* gaseous AlCl2(dmp), name: dichloro(3-dimethylaminopropyl)aluminium: binary-encounter-Bethe (BEB) theory on Hartree-Fock orbitals with an ωB97M-V threshold (remark: not checked against measurements) Maxwellian electron-impact ionization rate coefficient at T$_{e}$ = 2 eV 4.2e-16 m³/s, Maxwellian electron-impact ionization rate coefficient at T$_{e}$ = 3 eV 3.8e-15 m³/s, Maxwellian electron-impact ionization rate coefficient at T$_{e}$ = 5 eV 2.8e-14 m³/s, Maxwellian electron-impact ionization rate coefficient at T$_{e}$ = 10 eV 1.5e-13 m³/s